Computed values

formula & case & theory & remark & energy change on going from the flat-lying to the heaped or upright form [eV] \\
\hline
a 5-atom Sb cluster on Pt(111) & unreacted with the surface & RPBE & the same calculation in r2SCAN+rVV10 missed its lab check; a larger cell may hold a lower, longer shape & 2.14 \\
4-atom In cluster on bare C54-TiSi$_2$(001) & not reacted with the substrate & PBEsol & the same calculation in r2SCAN+rVV10 missed its lab check; the thin slab distorts; the surface is metastable, as it has a lower form & 0.77 \\
6-atom Mo nanocluster on the clean surface of hexagonal La$_2$O$_3$, (0001) orientation & not reacted with the substrate & r2SCAN+rVV10 & this method missed its lab check; the flat form isn't level & -0.51 \\
adsorbed magnesium cluster of 6 atoms on clean monoclinic HfO$_2$($\bar{1}$11) & not reacted with the substrate & r2SCAN+rVV10 & this method missed its lab check; a larger cell may hold a lower, longer shape & 0.02 \\
a 4-atom Zn cluster on a free monolayer of MoS2, with one top S in 16 missing & unreacted with the surface & r2SCAN+rVV10 & this method missed its lab check; the flat form isn't level & -0.28 \\
Zn6 cluster adsorbed on monolayer MoSe$_2$ & not reacted with the substrate & rev-vdW-DF2 & the same calculation in r2SCAN+rVV10 missed its lab check; a larger cell may hold a lower, longer shape & 0.24 \\
Pd_6/SiO$_2$(101) (α-cristobalite, 2.4 OSiMe3 nm⁻², 2.4 OH nm⁻²) & not reacted with the substrate & HSE06+D3(BJ)//r2SCAN+rVV10 & the same calculation in r2SCAN+rVV10 missed its lab check; may include a change of the surface itself; an atom lies within the surface; the flat form may be barely stable, or a saddle; the flat form isn't level & -3.24 \\
Sb_4 supported on hydroxylated α-Al$_2$O$_3$ (0001) with 15.3 bridging OH/nm² & not reacted with the substrate & r2SCAN+rVV10 & this method missed its lab check; the flat form isn't level & -1.65 \\
Zn_5 on W(110)-(2×1)-O (0.5 ML, threefold hollow sites) & not reacted with the substrate & r2SCAN+rVV10 & this method missed its lab check; a larger cell may hold a lower, longer shape; the flat form isn't level & 0.34 \\
2-atom Nb cluster on CH$_3$-terminated Si(111), with one CH$_3$ per top-layer Si atom & not reacted with the substrate & r2SCAN+rVV10 & this method missed its lab check; rests on an intact structure that is metastable against reacting with the surface & 0.17 \\
Bi_4 cluster on uncovered β-Mo$_2$N(001) & not reacted with the substrate & r2SCAN+rVV10 & this method missed its lab check; the slab's magnetism may be an artefact; the heaped form may be barely stable, or a saddle & 3.29 \\
Fe_6 on clean rutile TiO$_2$(110) & not reacted with the substrate & PBEsol & the same calculation in r2SCAN+rVV10 missed its lab check; depends on the slab's thickness; the flat form isn't level & -0.33 \\